Q: What does optB88-vdW on rev-vdW-DF2 geometries give for an ordered monolayer of the carboxylic acid C7H6O2 (R-COOH → RCOO* + H*, R = phenyl, H* on a surface anion) on clean AlN(10-10) (remark: not checked against measurements; a small difference, which magnifies errors)?
A: The incremental reaction energy per added molecule (2.59 → 3.24 nm⁻², negative if exothermic) is -5.3 eV and the incremental reaction energy per added molecule (3.24 → 4.32 nm⁻², negative if exothermic) is -3.1 eV.

Task: estimate the optB88-vdW on rev-vdW-DF2 geometries result for an ordered monolayer of the thiol C4H10S (R-SH → RS* + H*, R = butyl, H* on a surface anion) on bare rutile GeO2(110) (remark: not checked against measurements; sensitive to the slab's thickness; a small difference, which magnifies errors).
Answer: incremental reaction energy per added molecule (2.80 → 3.74 nm⁻², negative if exothermic) -0.6 eV